{"formula": "h-boron nitride", "case": "complex of a B monovacancy and antisite N on the B sublattice (VB–NB), at the measured lattice, charge +1, spin 1, about C2v symmetry, nucleus: B with 3 N at 1.43 to 1.46 Å, 2.37 Å from the atom with the most spin, mean of 2 alike", "xc": "PBEsol on HSE06 geometries", "isotropic ¹¹B hyperfine coupling a [MHz]": -0.32, "axial ¹¹B hyperfine coupling b (A∥ = a + 2b) [MHz]": 1.46, "quadrupole coupling eQVzz/h of ¹¹B [MHz]": 3.09, "net spin on the atom (in its Voronoi cell) [electrons]": 0.049}
{"formula": "wurtzite aluminum nitride", "case": "complex of S on the N site and B on the Al site (SN–BAl), charge 0, spin 1/2, about Cs symmetry, nucleus: B with 3 N at 1.60 to 1.61 Å, part of the defect and with the most spin", "xc": "r2SCAN on HSE06 geometries", "remark": "this charge is never the stable one; in a test radical the isotropic part was over 25% off the all-electron value", "isotropic ¹¹B hyperfine coupling a [MHz]": 124, "axial ¹¹B hyperfine coupling b (A∥ = a + 2b) [MHz]": 34.4}
{"formula": "4H-SiC", "sg": "P63mc", "case": "B on Si's site next to Be on Si's site, 4H polytype, charge 0, spin 1/2, on the hexagonal site of Si and the hexagonal site of Si, about C1 symmetry, nucleus: B with 4 C at 1.60 to 1.91 Å, part of the defect, 3.54 Å from the atom with the most spin", "xc": "HSE", "remark": "the cell is far too small for this state; in a test radical the isotropic part was over 25% off the all-electron value", "isotropic ¹¹B hyperfine coupling a [MHz]": -3.10, "axial ¹¹B hyperfine coupling b (A∥ = a + 2b) [MHz]": 0.49}
{"formula": "wurtzite gallium(III) nitride", "case": "complex of Mn on the Ga site and B on the Ga site (MnGa–BGa), charge +1, spin 3/2, about C1 symmetry, nucleus: B with 4 N at 1.65 to 1.67 Å, part of the defect, 3.15 Å from the atom with the most spin", "xc": "DD-PBE0 on HSE06 geometries", "isotropic ¹¹B hyperfine coupling a [MHz]": 5.22, "axial ¹¹B hyperfine coupling b (A∥ = a + 2b) [MHz]": 1.02, "quadrupole coupling eQVzz/h of ¹¹B [MHz]": 0.19, "net spin on the atom (in its Voronoi cell) [electrons]": 0.017}
{"formula": "hafnon (hafnium orthosilicate)", "case": "complex of an O monovacancy and B on the Si site (VO–BSi), charge +2, spin 1/2, about Cs symmetry, nucleus: B with 3 O at 1.34 to 1.41 Å, part of the defect, 1.41 Å from the atom with the most spin", "xc": "PBEsol on HSE06 geometries", "isotropic ¹¹B hyperfine coupling a [MHz]": -16.9, "axial ¹¹B hyperfine coupling b (A∥ = a + 2b) [MHz]": 2.90, "quadrupole coupling eQVzz/h of ¹¹B [MHz]": 2.92, "net spin on the atom (in its Voronoi cell) [electrons]": -0.012}